Simulation summary

Na2SrSe2 (P-3m1) (+2% biaxial strain in the (11-20) plane) was studied in r2SCAN, where its electron effective mass equals 0.25 mₑ.
C20H8S2 (P2_1/c) was studied in HSE06+D3 (remark: doubtful), where its electron effective mass equals 8.30 mₑ.
Within LDA, C2H8IN (C2/m) (at 4.5 GPa) is found to have an electron effective mass of 0.63 mₑ.
Within r2SCAN, CuInSeS (P-4) (remark: doubtful: the gap is so narrow that the bands may be inverted) is found to have an electron effective mass of 0.04 mₑ.
Al3SiCP2N (Pm) was studied in r2SCAN, where its electron effective mass equals 0.31 mₑ.
BaSrZrTiO6 (F-43m) was studied in r2SCAN, where its electron effective mass equals 0.65 mₑ.
Ag2SiSe2S (Cmc2_1) was studied in r2SCAN, where its electron effective mass equals 0.19 mₑ.
Within SCAN, LaScCu2O4 (P-3m1) is found to have an electron effective mass of 1.01 mₑ.
La2YCu3O6 (C2/m) was studied in PBEsol (remark: doubtful), where its electron effective mass equals 0.75 mₑ.
Within r2SCAN+D4, C14H4Se12 (P21) is found to have an electron effective mass of 4.19 mₑ.
Within r2SCAN, Mg2YSbO6 (R3) is found to have an electron effective mass of 0.46 mₑ.
C18H12P4 (P-1) (at 3 GPa) was studied in HLE17, where its electron effective mass equals 0.65 mₑ.
BaZnS2O8 (P-3) was studied in PBEsol, where its electron effective mass equals 0.54 mₑ.
CaSe (R-3m) was studied in vdW-DF-cx, where its electron effective mass equals 0.33 mₑ.
Within r2SCAN+rVV10, GeC2N2Se2 (P-1) is found to have an electron effective mass of 0.70 mₑ.
KCN5O2 (Cc) (-1% biaxial strain in the (001) plane) was studied in HSE06 (remark: doubtful), where its electron effective mass equals 5.72 mₑ.
SnPtS4 (P2/m) was studied in r2SCAN+rVV10, where its electron effective mass equals 0.51 mₑ.
ScB6As7 (R3) was studied in r2SCAN, where its electron effective mass equals 0.72 mₑ.
Within HISS, KRb3Li4Te4 (I4mm) (-1.5% biaxial strain in the (001) plane) is found to have an electron effective mass of 0.26 mₑ.
Ag2ZnSiS4 (I-4) (-1.5% biaxial strain in the (001) plane) was studied in PBEsol, where its electron effective mass equals 0.19 mₑ.
Within r2SCAN+rVV10, Pb4GeSe3Te2 (R-3m) (on the lattice of Pb4SnSe3Te2) is found to have an electron effective mass of 0.17 mₑ.
Within PBEsol, CsRbPdH4 (I-4m2) is found to have an electron effective mass of 0.73 mₑ.
Within r2SCAN, stannite-type CuMn2InSe4 (I-42m) (-0.5% uniaxial strain along [110]) is found to have an electron effective mass of 0.23 mₑ.
BaMgPH (P4/nmm) was studied in SCAN+rVV10, where its electron effective mass equals 0.63 mₑ.
Within HSE06, CsRb3P2Br10 (Pmm2) (at 1.5 GPa) (remark: doubtful) is found to have an electron effective mass of 0.55 mₑ.
ZrMoWO8 (Cm) was studied in LDA, where its electron effective mass equals 0.83 mₑ.
Within r2SCAN, Ba4N2S (Fd-3m) is found to have an electron effective mass of 0.44 mₑ.
Within PBEsol, Sc2GeO4 (R-3m) (at 1.5 GPa) is found to have an electron effective mass of 0.59 mₑ.
Within r2SCAN+D3(BJ), C2H12Ga2N2 (P2_1/c) (at 8 GPa) (remark: doubtful) is found to have an electron effective mass of 1.17 mₑ.
Within LDA, BiGaSO6 (P312) is found to have an electron effective mass of 0.71 mₑ.
Within r2SCAN, Sr2Ca2SiGe (Imma) (-1.5% biaxial strain in the (001) plane) is found to have an electron effective mass of 0.42 mₑ.
BaSrZn2Cl8 (I-4) was studied in GLLB-SC, where its electron effective mass equals 0.51 mₑ.